First-principles data

r2SCAN+rVV10 predicts that Rb2SnTe2Se [No. 2] has a VB1–VB2 splitting of 0.00 eV.
r2SCAN+rVV10 gives KLiAg2Cl4 [I222] a VB1–VB2 splitting of 1.47 eV.